* Mo₅Ta₂ in R3̄m, rhombohedral, (0001) slab, d_slab = 6.4 Å: PBEsol surface formation energy 3.35 J m-2
* NbRuTiW in Pmmm, orthorhombic, neutral vacancy on the Ru sublattice, 32-atom supercell: r2SCAN+SOC density of states N(E) averaged over approximately EF ± 0.4 eV 0.707 states/eV per atom
* Cs₂I₆Ta in Fm3̄m, cubic, (111) slab, d_slab = 19.7 Å: optPBE-vdW electron work function 4.00 eV
* sodium nickel oxide (NaNiO₂) in P2₁/c, monoclinic, (010) slab, d_slab = 4.5 Å: r²SCAN surface formation energy 1.27 J m-2
* ordered Hf₀.₂Zr₀.₄Ti₀.₄N in I4mm, tetragonal, (110) slab, d_slab = 8.9 Å: N12 density of states N(E) averaged over approximately EF ± 0.2 eV 0.438 states/eV per atom
* IrLa₈Pt₅ in I4̄, tetragonal, neutral Ir antisite on the Pt site (site 2 of 2), supercell size: 28 atoms, reference: pure elements: vdW-DF-C09 (remark: doubtful: it includes the strain energy of another functional's geometry) formation energy 0.79 eV
* CHf₂Si in P6₃/mmc, hexagonal, (112̄0) slab, d_slab = 4.9 Å: HSE06 density of states N(E) averaged over approximately EF ± 0.2 eV 0.498 states/eV per atom
* RuNi4Si10 in C2/m, Pd substituting for Ni (site 2 of 2), 1 in 12: HSE06 substitution energy 0.44 eV
* CNRuV₃ in C2, monoclinic: SevenNet-l3i5 (machine-learned potential) mean atomic volume 11.0 Å^3/atom
* PtTa₄ in I4/m, tetragonal, neutral vacancy on the Pt sublattice, 25-atom simulation cell, Ta-rich chemical potentials: r2SCAN+rVV10+SOC formation energy 2.65 eV
* AgAl in Pmmn, (001) surface, 4.7 Å film: r²SCAN surface formation energy 1.35 J m-2
* AlCu₄GaScTi in P4/mmm, tetragonal, neutral vacancy on the Al sublattice, 32-atom supercell: HSE06 density of states N(E) averaged over approximately EF ± 0.4 eV 0.284 states/eV per atom
* CsVSe2 in C2/c, (001) surface, 5.3 Å film: LDA conduction band minimum below the vacuum level 3.39 eV
* GaPdY₂ in P4/mmm, tetragonal: N12 calculated Eg 0.00 eV
* Al₄MnNi₂ in R3̄m, rhombohedral, neutral vacancy on the Ni sublattice, 28-atom supercell: PBEsol density of states N(E) averaged over approximately EF ± 0.4 eV 0.575 states/eV per atom, near-EF spin polarization -49.18 %, net spin magnetisation per cell 6.643 μ_B, largest single-site spin moment (m_max) 2.152 μ_B
* SrRh2As2 in P21/c, (001) surface, 16.7 Å film: r²SCAN surface formation energy 0.94 J m-2
* In₃Ru in Pnma, orthorhombic, (100) slab, d_slab = 3.6 Å: HSE06 (remark: doubtful: it includes the strain energy of another functional's geometry) surface formation energy 0.82 J m-2
* TaW₇ in P4̄m2, tetragonal, neutral H interstitial defect, 32-atom simulation cell, W-rich chemical potentials: SOGGA11 (remark: doubtful: it includes the strain energy of another functional's geometry) formation energy 0.37 eV
* AsGa₂In₂N₃ in R3m, rhombohedral, neutral vacancy on the N sublattice (next to 1 Ga), supercell size: 32 atoms, reference: pure elements: HSE06 (remark: doubtful: it includes the strain energy of another functional's geometry) formation energy 1.65 eV
* PdPtSi in P4/nmm, tetragonal, neutral vacancy on the Pd sublattice, supercell size: 24 atoms, reference: pure elements: HSE06 (remark: doubtful: it includes the strain energy of another functional's geometry) formation energy 2.05 eV
* LaCoPdSb2 in P4/nmm, (110) surface, 9.0 Å film: r2SCAN+rVV10 electron work function 4.18 eV
* Al₂Sc₃Zn in P4/mmm, tetragonal, (110) slab, d_slab = 4.6 Å: r²SCAN density of states N(E) averaged over approximately EF ± 0.2 eV 0.894 states/eV per atom
* Br₄InK₃ in I4/mmm, tetragonal: HSE03 calculated lowest direct bandgap 3.024 eV, hole effective mass (harmonic mean over directions) 0.431 m0
* Cs₂FrNbO₄ in I4̄2m, tetragonal: r²SCAN (remark: doubtful) hole effective mass (harmonic mean over directions) 4.039 m0
* Ca3Pd2Ag in P4/mmm, neutral Ca vacancy (13-fold site), 24-atom cell, from the pure elements: r²SCAN formation energy 2.02 eV
* Au₈Sn in I4/mmm, tetragonal, (110) slab, d_slab = 12.5 Å: HSE06 calculated Eg 0.00 eV
* CaS₂Sc in R3̄m, rhombohedral: LDA density of states N(E) averaged over approximately EF ± 0.4 eV 0.426 states/eV per atom
* La₂N₂Pt in I4/mmm, tetragonal, C dopant on a N site, sublattice concentration 1/10: r2SCAN+rVV10 substitution energy 3.05 eV
* Ag₂O₇Te₂ in Imma, orthorhombic, vanadium dopant on a Te site (site 2 of 2), sublattice concentration 1/8: TM (remark: doubtful: it includes the strain energy of another functional's geometry) substitution energy -4.31 eV
* Ca4BiSb3Se8F4 in I4mm: r2SCAN+D3(BJ) E_f -1.89 eV/atom
* Na₂O₆TeZr in R3̄, rhombohedral: HSE06 calculated Eg 4.74 eV
* Fe₇V₆ in R3̄m, rhombohedral: r²SCAN (remark: doubtful) density of states N(E) averaged over approximately EF ± 0.4 eV 0.928 states/eV per atom, near-EF spin polarization 10.68 %, largest single-site spin moment (m_max) 2.524 μ_B